Computed values

* wurtzite AlN, Si replacing N, q = -1: HSE06 (partly with r2SCAN force constants) + T-matrix (remark: not checked against measurements; the defect's scattering is probably a little low; a weak resonance can come from the cell's size; the change in the bonds probably reaches beyond the atoms calculated) phonon frequency at the scattering resonance 4.8 THz
* 4H-SiC, H interstitial, 4H, q = +1: PBEsol (partly with r2SCAN force constants) + T-matrix (remark: not checked against measurements; the defect's scattering is probably a little low; a weak resonance can come from the cell's size; rough, as an atom is too loosely held to be harmonic; rough, as it relaxed to another structure than r2SCAN's; that move may be an artifact of one k-point; rough, as its distortion may be an artifact of one k-point) phonon frequency at the scattering resonance 6.3 THz